DFT results

Task: estimate the optB86b-vdW result for NbCo3 (R-3m) (remark: doubtful: it includes the strain energy of another functional's geometry).
Answer: E_f -0.20 eV atom⁻¹
Experimentally, NbCo3 (phase not stated) has a formation enthalpy of -14.1 kcal/mol (298 K).

Q: What does r2SCAN give for KCdInCl6 (P312)?
A: The calculated direct band gap is 4.260 eV.

Task: estimate the SevenNet-l3i5 (machine-learned potential) result for LaY2Co4Sn2 (C2/m).
Answer: K_0 84 GPa

Task: estimate the PBEsol result for YAuO3 (R-3c).
Answer: R at 589 nm 6.998 %, n(589 nm) 1.547, absorption index k at 589 nm 0.408, n(193 nm) 1.983 and absorption index k at 193 nm 1.235